First-principles data

Si: silicon with 2 Na and 1 H added, and 1 Si removed, in charge state −1, structure ec0018 by PBEsol → total energy change from the initial state 0.37 eV